MnTe, freestanding sheet, with the lattice vectors of CuTe / PBE / work function: 4.2 eV